Calculated properties

When As substituting for Si at the Σ13 (510)[001] symmetric tilt grain boundary in diamond-cubic Si (substituting for Si 0.9 Å from the boundary plane, charge 0, one solute atom per 1.51 nm²) is calculated with r2SCAN (remark: not checked against measurements; a carrier is delocalized, so it depends on the cell's size), the E<sub>seg</sub> relative to a substitutional site in bulk Si (negative if bound) is -0.26 eV.